Computed values

We ran HSE06 on r2SCAN+rVV10 geometries on a free-standing HfO₂ slab (parent phase: polar orthorhombic Pca21, orientation: (001), cation layers: 4) (polar axis along c, 2 H₂O adsorbed on each surface and 1 H⁺ transferred from the positive to the negative surface per 26 Å² cell) (remark: this method missed its lab check; sensitive to the arrangement of H; the k-mesh can miss a band edge) and found that its depth of the bulk valence band maximum below the vacuum level of the positive polar face is 6.85 eV and its ionization energy from the bulk VBM at the negative polar surface is 6.22 eV. When an unsupported 6-cation-layer Hf₀.₅Zr₀.₅O₂ (001) slab cleaved from the antipolar Pbca phase (+3% equibiaxial strain, adsorbate-free, plane-by-plane Hf/Zr alternation, hkl relative to a 10.0 × 5.2 × 5.1 Å cell) is calculated with r2SCAN+rVV10 (remark: the same calculation in HSE06 missed its lab check; the k-mesh can miss a band edge), the ionisation energy from the bulk band edge (mean of both faces) is 8.19 eV. When a free-standing (001) film of 6 cation layers cut from tetragonal (P42/nmc) ZrO2 (indexed on a 3.6 × 3.6 × 5.2 Å cell, with 2 HF taken up on each face per 26 Å² cell) is calculated with one-shot HSE06 on r2SCAN+rVV10 orbitals and geometries (remark: not checked against measurements; it may have no barrier to the lower form; sensitive to the arrangement of H; only metastable; the k-mesh can miss a band edge), the ionisation energy (mean of both faces) is 8.48 eV, the electron affinity χ (two-surface average) is 2.77 eV and the calculated Eg (counting any surface states) is 5.70 eV.